DFT results

[DFT (r2SCAN)] amorphous InGaZnO4, Ga atom (bonded to 4 O at 1.81 to 1.85 Å), defect-free, quenched sample 7 (remark: such values missed their lab check; a learned potential made the glass): quadrupole coupling C_Q of ⁷¹Ga = -15.7 MHz, field-gradient asymmetry η = 0.52